Calculated properties

[optB88-vdW//r2SCAN+rVV10] bare Mo(110) surface, reaction OctPO3H2 → C8H18O3P* + H* (by O-H scission; OctPO3H2 = octylphosphonic acid), 1.54 nm² surface unit cell (remark: not checked against measurements): reaction energy (from the separated reactants to the adsorbed products, with the surface annealed) = -3.92 eV
[HSE06-D3(BJ)//r2SCAN+rVV10] Si(110), with one H on each top Si atom, reaction Si-H* + PCl3 → Si-PCl2* + HCl, 1.25 nm² cell (remark: not checked against measurements): reaction energy (from the separated reactants to the adsorbed products) = -0.51 eV, reaction energy (from the separated reactants to the separated products) = -0.24 eV, desorption energy of the gaseous product = 0.27 eV
[rev-vdW-DF2] elementary step CCHCHCHC* + O* → CCHCHCC* + OH* on Rh(211) (remark: not checked against measurements): reaction energy (each species adsorbed separately) = 0.29 eV
[r2SCAN+rVV10//rev-vdW-DF2] reaction Ir(EtCp)(cod)* + H* → Ir(cod)* + EtCpH* on Al/Ir-terminated IrAl(110), EtCpH: 1-ethylcyclopentadiene, cod: 1,5-cyclooctadiene (remark: this method puts whole depositions too far uphill): reaction energy (each species adsorbed separately) = -2.29 eV
[RPBE//rev-vdW-DF2] the reaction cyclo[CH(SiCl)CHCHCHCH]* → (Cp)* + SiCl* on Si-terminated IrSi(011) (axes b < a < c) (remark: not checked against measurements): reaction energy (each species adsorbed separately) = -0.15 eV
[RPBE//rev-vdW-DF2] the reaction CHNH2* → CHNH* + H* on Ru(0001) (remark: not checked against measurements): reaction energy (each species adsorbed separately) = -0.37 eV
[optB88-vdW//rev-vdW-DF2] the reaction CH3C(N)N* → CH3CN* + N* on Al/Co-terminated CoAl(110) (remark: not checked against measurements): reaction energy (each species adsorbed separately) = -0.37 eV
[r2SCAN+rVV10] amorphous SiO2 surface with an OH density of 4.1 nm⁻², reaction O-H* + Ru(EtCp)(dmpd) → O-Ru(EtCp)* + Hdmpd (Ru(EtCp)(dmpd) = (2,4-dimethylpentadienyl)(ethylcyclopentadienyl)ruthenium) at a full inhibitor layer of bis(dimethylamino)dimethylsilane (bound by SiMe2(NMe2)2 + H* → SiC4H12N* + C2H7N; 2.1 per nm²), less one molecule per cell,, 1.45 nm² surface unit cell (remark: not checked against measurements; one patch of a glass that a learned potential made; the reference layer relaxed to a lower form; the slab has a lower form): reaction energy (from the separated reactants to the adsorbed products) = 0.08 eV, reaction energy (from the separated reactants to the separated products) = 1.19 eV